Calculated properties

- bixbyite In2O3 [Ia-3], Ir on In's site, charge +3, spin 3/2, on the In site with 6 O at a mean 2.18 Å, about S6 symmetry: PBEsol on HSE06 geometries total spin-up minus spin-down population of the In atoms 0.09 electrons, total spin-up minus spin-down population of the Ir atoms 1.35 electrons, total spin-up minus spin-down population of the O atoms 1.56 electrons